Computed values

Crystal; Symmetry; Case; Method; Remark; Result
the reaction SiCl2* → SiCl* + Cl* on Ni-terminated δ-Ni2Si(100) (axes b < a < c); -; -; r2SCAN+rVV10//rev-vdW-DF2; the same calculation in rev-vdW-DF2 missed its lab check; "forward barrier Ea,fwd, referenced to the adsorbed reactant 0.17 eV; saddle-point energy with respect to the gaseous reactant -3.04 eV"
bare W(110); -; "reaction [CH2O]* + Ru(EtCp)2 → EtCp* + [CH2O]Ru(EtCp)* (Ru(EtCp)2 = bis(ethylcyclopentadienyl)ruthenium) at a full inhibitor layer of trimethoxy(propyl)silane (bound by Si(nPr)(OMe)3 → SiC5H13O2* + CH2O* + ½ H2; 2.0 per nm²), 1.48 nm² cell, gas at 10 Pa"; transition-state theory on rev-vdW-DF2//r2SCAN+rVV10; "not checked against measurements; from a constrained structure, not a true saddle; the final products' energy is unknown; with estimated vibrations"; "log10 of the site-normalized net reaction rate in s⁻¹ at 150 °C, with competing channels neglected -56.1; log10 of the site-normalized net reaction rate in s⁻¹ at 250 °C, with competing channels neglected -45.7; log10 of the site-normalized net reaction rate in s⁻¹ at 350 °C, with competing channels neglected -38.6"
C; Fd-3m; Ga on C's site, charge -1, no free-carrier scattering; PBEsol (partly with r2SCAN force constants) + T-matrix and Boltzmann transport; the same calculation in r2SCAN missed its lab check on dopants that give free carriers; "κph (T = 300 K, n_def = 1 × 10¹⁷ cm⁻³) 2290 W/mK; κL at 300 K with 1 × 10¹⁸ defects/cm³ 2140 W/mK; κph (T = 300 K, n_def = 1 × 10¹⁹ cm⁻³) 1510 W/mK; lattice thermal conductivity (LTC) with 1 × 10^20 defects/cm^3 at T = 300 K 579 W/mK"
gaseous NbBr3; -; -; ωB97M(2)//PBE0-D3(BJ); -; energy of the broken-symmetry singlet relative to the triplet 22.4 kJ/mol
Mo self-diffusion along the coincidence interface of Mo(110) with bcc Ta(110); -; matched at 9:8 surface cells, rotated by 19.5°, Ta strained by 1.1% and 1.1%; DFT-PBEsol; "the same calculation in r2SCAN missed its lab check; an idealized interface; metastable, as the host can rebuild around the defect; the defect probably lies lower away from the interface; an atom of the conductor has entered the other material"; activation energy in the easiest direction minus the bulk value 0.38 eV
hawleyite (CdS); -; silver on the cadmium site; DD-RSH-CAM; "a charge may not be stable; a lower state may be missing; this method missed its lab check on levels"; luminescence band width at 300 K for capture of an electron by the defect with charge 0 0.30 eV
wurtzite ZnO; -; rhenium on the zinc site; DFT-HSE06; -; "E_ZPL (hole capture, initial charge +2) 1.93 eV; Franck–Condon shift for hole capture at charge +2 0.80 eV; mean energy of the phonons coupled to hole capture by a centre of charge +2 70 meV; lower bound on the HR factor for hole capture at charge +2 11.5; classical barrier for nonradiative hole capture in charge state +2 0.39 eV; free-to-bound emission peak (radiative hole capture, initial q = +2) 1.12 eV"
Re(0001) with 1.0 Br per nm² on its terrace; -; etch step *ReBr + *Br → ReBr2(g) (the Re is an adatom, and takes Br from the terrace), 1.05 nm² cell; transition-state theory on rev-vdW-DF2//r2SCAN+rVV10; "not checked against measurements; a higher saddle may lie on the way; the products lie above the transition state"; "base-10 logarithm of the rate constant over the barrier, in s⁻¹, at 25 °C 0.9; base-10 logarithm of the rate constant over the barrier, in s⁻¹, at 250 °C 6.0; base-10 logarithm of the rate constant over the barrier, in s⁻¹, at 600 °C 8.7"
otherwise hydrogen-terminated Si(001) 2x1 surface; -; "reaction NH3(g) → NH2* + H* (dissociative adsorption; NH2 goes to the Si atom and H to the Ge atom) at the two atoms of one dimer (bare Si and bare Ge), 2.36 nm² cell"; ωB97M-V//r2SCAN+rVV10 with a CCSD(T) cluster correction; r2SCAN+rVV10 missed its lab check on barriers; "barrier height referenced to the adsorbed state 1.12 eV; ETS − E(separated reactants) -0.34 eV; backward reaction barrier 1.78 eV"
tetragonal BaTiO3; -; magnesium on the barium site; r2SCAN with HSE06 band edges; "the perfect host is probably unstable at 0 K; the carriers may be the host's own; a charge may not be stable; a further charge may be stable"; maximum stable charge state, q_max 2 e
bare Cu(111) surface; -; ordered monolayer of the thiol C6H6S (R-SH → RS* + ½ H2, R = phenyl), 3.64 molecules per nm², 1 per cell; optB88-vdW on rev-vdW-DF2 geometries; "not checked against measurements; noisy by about 0.05 eV"; bare-substrate work function 5.08 eV
(101) surface of α-cristobalite SiO2 with a single-silanol density of 4.9 nm⁻²; -; V atom (bonded to O and 3 Cl, and to O of the surface) of intact adsorbed VOCl3, coverage 0.61 per nm²; r2SCAN on r2SCAN+rVV10 geometries; less sure, as electrons probably drifted into a level that the hole pulls down; "net Bader charge of the core-ionized vanadium atom, core-hole charge included 1.72 e; Bader electrons gained by the adsorbate upon core-hole creation (overestimates the charge transfer) 0.20"
amorphous HfO2 with 6.7 OH per nm²; -; "MoCl5 adsorbed on a full inhibitor layer of aniline (bound by aniline + OH* → C6H6N* + H2O; 4.2 per nm²), 1.19 nm² cell"; transition-state theory on HSE06-D3(BJ)//r2SCAN+rVV10; "not checked against measurements; one patch of a glass that a learned potential made; the adsorbed precursor is ionized, so this holds only at about one per cell; with estimated vibrations"; "activation energy for molecular desorption from the Arrhenius equation at 400 °C 0.85 eV; log10 of the molecular desorption rate constant in s⁻¹ at 250 °C 8.3; log10 of the molecular desorption rate constant in s⁻¹ at 400 °C 10.2; log10 of the molecular desorption rate constant in s⁻¹ at 550 °C 11.3"
gas-phase reaction CoCl2(PMe3) → CoCl2 + PMe3; -; -; a collision-limit estimate on ωB97M(2)//PBE0-D3(BJ); "not checked against measurements; a ground state's spin is unsure"; "log10 of the upper-bound first-order rate constant (s⁻¹) in the high-pressure limit at 200 °C 2.8; log10 of the upper-bound first-order rate constant (s⁻¹) in the high-pressure limit at 300 °C 5.2; log10 of the upper-bound first-order rate constant (s⁻¹) in the high-pressure limit at 400 °C 7.0"
TiN(111)/m-HfO2(001)/TiN(111) stack with an interstitial O; -; 0.9 Å from the electrode's outer plane at interface 1, 6.3×10¹³ per cm²; DFT-r2SCAN; "one site in one model; not checked against measurements"; defect formation energy at the electrode Fermi level, referenced to O2 molecules -5.35 eV
amorphous Si3N4 with 4.3 NH2 and 4.3 NH per nm²; -; "surface Si atom (bonded to 3 N, and to N of the adsorbate; 1.3 Å below the adsorbate-free surface's top heavy atom) beside intact adsorbed Ti(NMe2)4, coverage 0.86 per nm²"; r2SCAN on r2SCAN+rVV10 geometries; "one small patch, and a learned potential made the glass; the surface is metastable, as it has a lower form; partly dissociated, with a bond stretched by over 18%; a bond of the surface opens"; "initial-state Bader charge of Si (no core hole) 3.05 e; net Bader charge of the core-ionized silicon atom, core-hole charge included 2.94 e"